{"compound": "TiVGe4", "space_group": "F222", "system": "+1.6% uniaxial strain along [100]", "method": "PBE", "lattice constant a [Å]": 5.064, "lattice constant b [Å]": 8.547, "lattice constant c [Å]": 8.683, "density [g/cm³]": 6.882, "mean distance to the nearest neighbour [Å]": 2.605, "shortest distance from Ti to its first shell of neighbours [Å]": 2.603}